DFT results

We ran r2SCAN+rVV10 on the band of the bend of OH bonded to Ga and In (mixed with the Si-O stretch of OH bonded to Si; the lower in wavenumber of 2 such; one mode per cell) at the reacting site after the step O-SiH3* + H2O → O-SiH2(OH)* + H2 (earlier: SiH3(NiPr2) binds at O-H and loses NiPr2 as HNiPr2) on OH-terminated amorphous InGaZnO₄ (6.9 OH nm⁻²) (lateral cell size 1.2 nm²) (remark: one small patch, and a learned potential made the glass; the product may have lower forms) and found that its share of the named motion in the band is 27 %.

When the band of the bend of OH bonded to Si (mixed with the Si-O stretch of OH bonded to Si; motion of the slab's own bonds; 2 modes per cell) at the reacting site after the step O-MoOCl3* + H → O-MoOCl2* + HCl (earlier: MoOCl4 binds at O-H and loses Cl as HCl) on α-cristobalite SiO₂(101) with a single-silanol density of 4.9 nm⁻² (lateral cell size 1.6 nm²) is calculated with r2SCAN+rVV10 (remark: the product may have lower forms), the share of the named motion in the band is 42 %.

We ran r2SCAN+rVV10 on the band of the bend of CH bonded to two C and Ru (mixed with the skeletal bend at Ru bonded to 10 C; skeletal bend at CH bonded to two C and two Ru; the 6th highest in wavenumber of 6 such; one mode per cell) at the reacting site after the step RuCp2 → C10H9Ru* + H* (RuCp2 dissociates at a C-H bond of a ring) on bare Ru(0001) (1.0 nm² cell) (remark: the product may have lower forms) and found that its share of the named motion in the band is 24 %.

We ran r2SCAN+rVV10 on the band of the bend of CH bonded to two C and two Mo (mixed with the C-C stretch of CH bonded to two C and Mo; the highest in wavenumber of 7 such; one mode per cell) at the reacting site after the step RuCp2 → Ru(C5H5)* + C5H5* on bare Mo(110) (1.1 nm² cell) (remark: the product may have lower forms) and found that its share of the named motion in the band is 69 %.